Calculated properties

amorphous SiO$_2$ surface with 4.1 OH groups per square nanometer, reaction O-H* + O-Ga(OH)2* → (O)2Ga(OH)* + H2O (condensation; following O-H* + GaMe3 → O-GaMe2* + CH4 and then O-GaMe2* + H2O → O-GaMe(OH)* + CH4 and then O-GaMe(OH)* + H2O → O-Ga(OH)2* + CH4; the grafted Ga is bonded to one O and one OH of the surface), 1.45 nm² cell | r2SCAN+rVV10 (remark: not checked against measurements; one patch of a glass that a learned potential made) | reaction energy (to the separated products) 0.73 eV | reaction energy (to the adsorbed products, before desorption) -0.35 eV | desorption energy of the gaseous product 1.08 eV
wurtzite indium(III) nitride (space group P6$_3$mc), C on the In site, charge +1, C relaxed off the site, no free-carrier scattering, 1e20 defects/cm³ | HSE06 (partly with r2SCAN force constants) + T-matrix and Boltzmann transport (remark: the same calculation in r2SCAN missed its lab check on dopants that give free carriers; the defect's scattering is probably a little low; from a small supercell, whose images affect the defect strongly; rough, as an atom is too loosely held to be harmonic) | lattice thermal conductivity at 300 K (perpendicular to c) 19.2 W/(m K) | lattice thermal conductivity at 300 K (along c) 25.1 W/(m K)
BH$_3$* → BH$_2$* + H* step on ruthenium(10$\bar{1}$5) carrying 2.4 preadsorbed N,N'-dimethylacetamidinate (Me-amd) ligands per nm², 1.69 nm² cell, Me-amd: N,N'-dimethylacetamidinate | rev-vdW-DF2 (remark: this method missed its lab check on clean surfaces' barriers; any barrier to entering the layer is left out) | energy of the transition state relative to the gas-phase reactant -2.61 eV
Ti(CH3)Cl3 adsorbed on Al-terminated Al3Ti(110) precovered with 17.1 Al per nm², 1.4 nm² cell | optB88-vdW//rev-vdW-DF2 (remark: the same calculation in rev-vdW-DF2 missed its lab check on clean surfaces; the clean surface was searched harder than the layer; it binds differently on the clean surface) | change in adsorption energy from the clean surface (positive if weaker) 1.66 eV
GaN(10$\bar{1}$0) whose top Ga and N atoms bear one F and one H respectively, with 3 F substituted for each of 6.1 N per nm², removal of one surface atom as GaF3(g), 0.99 nm² cell | rev-vdW-DF2//r2SCAN+rVV10 (remark: not checked against measurements; an upper bound) | removal energy (at the easiest site found, with any ligands taken from the surface) 2.30 eV
the reaction MoH2Cp2* + H* → MoHCp2* + H2* on Mo/Si-terminated tetragonal MoSi2(110) | harmonic transition-state theory on RPBE//rev-vdW-DF2 | log10 of the forward rate constant in s⁻¹ (200 °C, per site at unit coverages) 8.6 | log10 of the forward rate constant in s⁻¹ (300 °C, per site at unit coverages) 9.2 | log10 of the forward rate constant in s⁻¹ (400 °C, per site at unit coverages) 9.7 | log10 of the backward rate constant in s⁻¹ (300 °C, per site at unit coverages) 10.6
Ga$_2$O$_3$ in the amorphous phase, H atom (neighbours Ga at 1.51 Å (which has 3 O); nearest O at 2.25 and 2.46 Å) at interstitial H (charge -1; as H on metal; nearest metals Ga at 1.5 Å, Ga at 2.4 Å, Ga at 3.1 Å, Ga at 3.2 Å and Ga at 3.3 Å) | HSE06 on r2SCAN geometries (remark: such values missed their lab check, which had only other elements; a learned potential made the glass; usually not the lowest form at this charge) | quadrupole coupling C_Q of ²H 0.099 MHz | field-gradient asymmetry η 0.02
Zr single atom + V_S(top) + V_S(bottom), nearest pair, in free-standing 1T-TiS$_2$ monolayer | rev-vdW-DF2 on r2SCAN+rVV10 geometries (remark: not checked against measurements; the empty opening is metastable; at its deepest site the atom has taken the place of one Ti, which it pushed off; a lower state that displaces an atom of the sheet isn't counted) | barrier to pass through the sheet from its deepest site 1.48 eV
hafnium zirconate (HfZrO$_4$) (space group Pc), Sr on the Hf site next to Si on the Hf site, polar orthorhombic phase, Hf and Zr in alternate (001) planes, charge -2, atom: Sr with 8 O at 2.35 to 3.02 Å, part of the defect | r2SCAN ΔSCF (remark: such values missed their lab check, which had only other elements) | core-level Sr 3d binding-energy shift (relative to Sr on Hf's site at charge -2) 0.58 eV | initial-state part of the Sr 3d shift (relative to Sr on Hf's site at charge -2) 0.57 eV | final-state (screening) part of the Sr 3d shift (relative to Sr on Hf's site at charge -2) 0.01 eV
amorphous HfO2 on amorphous InGaZnO4, O atom (bonded to 1 Zn at 1.95 Å and 2 In at 2.01 to 2.06 Å; 5.6 Å from the defect's centre; 4.5 Å into the amorphous InGaZnO4 from the other interface) at an O vacancy (charge 0; 6.3 Å into the amorphous InGaZnO4 from the interface) in a stack | HSE06 ΔSCF (remark: atoms' shifts narrowly missed their lab check; one small model of the interface; includes a wider rearrangement of the stack) | core-level O 1s binding-energy shift (relative to the same atom without the defect) -0.11 eV
the gas-phase abstraction Rh(EtCp)(CO)2 + H → Rh(cyclo[C(CH2CH2)CHCHCHCH])(CO)2 + H2 | transition-state theory with Eckart tunneling on PW6B95-D3(BJ)//ωB97X-D3(BJ) (remark: not checked against measurements) | log10 of the rate constant in cm³ molecule⁻¹ s⁻¹ (100 °C, high-pressure limit) -15.2 | log10 of the rate constant in cm³ molecule⁻¹ s⁻¹ (200 °C, high-pressure limit) -14.3 | log10 of the rate constant in cm³ molecule⁻¹ s⁻¹ (300 °C, high-pressure limit) -13.7 | log10 of the rate constant in cm³ molecule⁻¹ s⁻¹ (400 °C, high-pressure limit) -13.2
amorphous Ga-Zn oxide (Ga:Zn = 2:1), O atom (neighbours Ga at 1.87 Å (which has 4 O), Ga at 1.89 Å (4 O), Zn at 1.99 Å (4 O)), defect-free, quenched sample 8, 1 eV broadening, energy scale calibrated to ZnO's measured peak | r2SCAN with a full core hole (remark: such values missed their lab check; a learned potential made the glass) | onset of the O K-edge absorption (where the cross-section reaches 0.25 Mb) 532.71 eV | centroid of the O K-edge absorption (over 528 to 548 eV) 538.50 eV | peak energy of the O K-edge absorption (1st of 2 peaks) 534.3 eV | peak energy of the O K-edge absorption (2nd of 2 peaks) 541.1 eV
Si$_{0.5}$Ge$_{0.5}$(100) with every dimer's Si capped by OH and its Ge by H, the OH groups on alternate sides of the row, band of the antisymmetric C-H stretch of CH3 bonded to Si (6 modes per cell) at the reacting site after the step O-H* + SiMe3(NMe2) → O-SiMe3* + HNMe2, 1.2 nm² cell | PBEsol (remark: one random arrangement of the alloy; the product may have lower forms) | harmonic wavenumber (intensity-weighted mean) 3032 cm-1
non-crystalline In-Zn oxide of metal composition In:Zn = 1:2, O atom (bonded to 4 Zn; 3.68 Å from the defect) at interstitial H (charge -1; as a hydroxyl; nearest metals Zn at 2.2 Å, Zn at 2.4 Å, Zn at 2.5 Å, Zn at 2.5 Å and Zn at 2.6 Å) | r2SCAN (remark: not checked against measurements; a learned potential made the glass; it may ionize in a larger cell; metals trap two of the electrons, and in HSE06 such forms are almost never as stable as charge +1; includes a lasting rearrangement of the glass; without the cell's charged background, about 0.2 eV higher per unit of positive charge; with the core hole its sign may differ) | initial-state O 1s binding-energy shift (relative to its element's mean in the defect-free film) 0.10 eV | initial-state O 1s binding-energy shift (relative to the same atom without the defect) 0.28 eV
an extra O atom in amorphous Cu50Ta50, mean over cells, at the most stable site | r2SCAN (remark: a most stable site has a host atom moved to another place, and a lower one may have been missed; a learned potential made the glass) | distance from O to the nearest host atom 2.07 Å | coordination number of O 5
sapphire (aluminium oxide), Mg on the Al site next to Ga on the Al site, charge +2, spin 3/2, about C1 symmetry, nucleus: O with 4 Al at 1.87 to 2.02 Å, 4.59 Å from the atom with the most spin | r2SCAN on HSE06 geometries | quadrupole coupling eQVzz/h of ¹⁷O -1.05 MHz | net spin on the atom (in its Voronoi cell) 0.147 electrons